Crystal; Symmetry; Case; Theory; Remark; Result
HfNb4C3; P63/mmc; Zr substituting for Hf, Zr doping level: 25%; r2SCAN; -; N(E) within ~0.4 eV of EF 0.535 states/eV per atom
Ca2Ag8BiSb; P-4m2; -; r2SCAN; -; cell volume per atom 21.2 Å3/atom
BeAl2Te4; I-4; neutral Xe interstitial, supercell size: 35 atoms; HSE06; -; "theoretical widest band gap in the vicinity of the Fermi level 1.449 eV; theoretical energy gap between occupied and unoccupied states 1.449 eV"
NaAcTe2; R-3m; neutral Ac self-interstitial, 28-site supercell, all Δμ = 0 relative to the elemental phases; SCAN+rVV10; doubtful: it includes the strain energy of another functional's geometry; energy of formation 0.84 eV
Ca3La2; R-3m; neutral antisite La on the Ca sublattice (next to 12 Ca), Ca-rich limit, 35-atom supercell; MACE-MPA-0 (machine-learned potential); -; energy of formation 0.27 eV
V8Ru; I4/mmm; Cr substituting for vanadium (next to 2 Ru and 6 V), 1 in every 24 substituted; r2SCAN; -; "unit-cell edge length a 8.920 angstrom; length of lattice vector c 2.968 angstrom; avg. dopant–NN distance (8 neighbors) 2.550 angstrom; lattice volume change on a per-atom basis -0.609 %"
Hf2S3Se; Pm; two-dimensional crystal, 3 ML; HSE06+D3; doubtful; ionisation energy 6.62 eV
TiRuO3; P21/m; Pt substituting for Ti, 1 in every 8 substituted; TASK; -; "total magnetization of the cell 2 Bohr magnetons; largest single-site spin moment (m_max) 1.006 Bohr magnetons"